Within r2SCAN, an In atom (bonded to 6 O; to 5 O without the defect; 3.60 Å from the defect) at interstitial H (charge -1; as H on metal; nearest metals Ga at 1.7 Å, In at 2.2 Å, In at 2.8 Å, Ga at 2.9 Å and Ga at 3.1 Å) in a-InGaO (In:Ga = 2:1) (remark: such values missed their lab check, which had only other elements; a learned potential made the glass; the structure isn't a minimum in HSE06; usually not the lowest form at this charge) is found to have a ¹¹⁵In quadrupole coupling C_Q (eQV_zz/h) of -172 MHz and an EFG asymmetry parameter η of 0.56.